Computed values

- cubic Si₇C (P-43m, #215), -0.8% (111) biaxial strain: Tersoff (force field) strain energy 1.702 meV per atom, average of the two in-plane principal stresses (tension taken as positive) -2.024 GPa